Simulation summary

film of crystalline Mo₃WC₄ on amorphous Al₂O₃, with 2 O/nm² at the interface / r2SCAN with HSE06 band edges (remark: a learned potential made the glass; doubtful) / hole barrier 3.189 eV
Cu/Pb interface / r2SCAN / interface energy 0.447 J/m² / work of separation 1.421 J/m²
LiYF₄ (101) (scheelite type)/NiAl (110) interface / r2SCAN+rVV10 / spacing 2.06 Å
R-3c AlF3(01-12) on R3m InSe(0001) / r2SCAN+rVV10 / work of separation 0.19 J/m² / shortest distance across 3.00 Å / interface dipole 0.08 eV